Simulation summary

1. fluorine-assisted abstraction N2H4* + F* → NH2NH* + HF* on Mo(110) precovered with 7.1 F per nm², 1.12 nm² cell: rev-vdW-DF2 (remark: this method missed its lab check on clean surfaces' barriers; the layer rearranges into a higher form than its reference, and a lower one may exist; an adsorbed state may be short-lived) E_a of the reverse step, with the products adsorbed apart as the reference 0.28 eV
2. reaction HF* → F* + H* on Si-terminated tetragonal MoSi2(112) precovered with 14.5 F per nm², 1.24 nm² cell: rev-vdW-DF2 (remark: this method missed its lab check on clean surfaces' barriers; the surface itself rearranges; the layer has a lower arrangement that the search missed; the layer rearranges into a higher form than its reference, and a lower one may exist; may include a further rebuilding of the surface) E_a of the reverse step, with the products adsorbed apart as the reference 1.92 eV
3. H-H bond scission in adsorbed H2 to give 2 H* on Ru(0001) precovered by 11.8 O nm⁻², 1.02 nm² cell: optB88-vdW//rev-vdW-DF2 (remark: the same calculation in rev-vdW-DF2 missed its lab check on clean surfaces' barriers) E_a of the reverse step, with the products adsorbed apart as the reference 0.44 eV, E_a,app (from the gas-phase reactant) 0.30 eV
4. reaction Rh(CO)* → Rh* + CO* on Rh(111) precovered with 9.9 AlCl per nm², 1.01 nm² cell: optB88-vdW//rev-vdW-DF2 (remark: the same calculation in rev-vdW-DF2 missed its lab check on clean surfaces' barriers; the layer rearranges into a higher form than its reference, and a lower one may exist; an adsorbed state may be short-lived) E_a of the reverse step, with the products adsorbed apart as the reference 0.43 eV
5. the reaction CHC* → C2* + H* on Co/Si-terminated CoSi(100) precovered with 13.7 Si per nm², 1.17 nm² cell: optB88-vdW//rev-vdW-DF2 (remark: the same calculation in rev-vdW-DF2 missed its lab check on clean surfaces' barriers; the surface itself rearranges; the layer rearranges into a higher form than its reference, and a lower one may exist) E_a of the reverse step, with the products adsorbed apart as the reference 1.34 eV
6. SiH4* → SiH3* + H* on Si-terminated C54-TiSi2(111) with preadsorbed CH3CH(CH3)O at 4.4 nm⁻², 1.36 nm² cell: RPBE//rev-vdW-DF2 (remark: the surface itself rearranges; an adsorbed state may be short-lived; the layer has a lower arrangement that the search missed; counts from the reactant's rearranged layer; the top may be too high, as its layer is in a higher form than the reactant's; the search may have missed a lower arrangement of the layer) E_a of the reverse step, with the products adsorbed apart as the reference 0.64 eV
7. reaction CO* → C* + O* on Al/Ni-terminated NiAl(110) precovered with 8.5 CO per nm², 0.94 nm² cell: optB88-vdW//rev-vdW-DF2 (remark: the same calculation in rev-vdW-DF2 missed its lab check on clean surfaces' barriers; the surface itself rearranges; the barrier may be too high, as the path starts above the reactants' lowest state; the saddle has no imaginary mode on a rigid slab; the saddle is mainly another motion than the bond's breaking) E_a of the reverse step, with the products adsorbed apart as the reference 2.00 eV
8. the reaction O2* → 2 O* on Ir(111) precovered with 3.1 acac per nm², 1.61 nm² cell, acac: acetylacetonate: r²SCAN+rVV10//rev-vdW-DF2 (remark: the same calculation in rev-vdW-DF2 missed its lab check on clean surfaces' barriers; the layer rearranges into a lower form than its reference; the layer has a lower arrangement that the search missed; the barrier may be far too high, as the path may not begin at the reactant's lowest pose; counts from the reactant's rearranged layer; the top may be too high, as its layer is in a higher form than the reactant's; the search may have missed a lower arrangement of the layer) E_a of the reverse step, with the products adsorbed apart as the reference 2.80 eV